First-principles data

formula	symmetry	functional	B0 [GPa]
CaZn2IrO6	C2/c	r2SCAN meta-GGA	137
teschemacherite (NH4HCO3)	-	r2SCAN+rVV10	25
PdPt9Zn2	P4/mmm	r2SCAN meta-GGA	241
Ni3Ti2Te3O16	Cm	r2SCAN+U	96
Ti3Ir2Ga	P4/mmm	r2SCAN meta-GGA	170
HoPtIn	P-62m	r2SCAN meta-GGA	113
PdAgZnIn	F-43m	r2SCAN meta-GGA	119
TiSbTe	Immm	r2SCAN meta-GGA	78
RuMo2S4	P-1	r2SCAN meta-GGA	54
Y4ZnInAl2	R-3m	r2SCAN meta-GGA	65
La6In2ON	Fm-3m	r2SCAN+rVV10	72
La3Ga2AlO9	P-3m1	r2SCAN meta-GGA	204
Y2MoO4(SeO3)2	P-1	r2SCAN meta-GGA	82
LaInO3 (lanthanum indium oxide)	P21/m	r2SCAN meta-GGA	91
CaNiIrSi2	I-4m2	r2SCAN meta-GGA	127
Zr3CoBi	P21/m	r2SCAN meta-GGA	102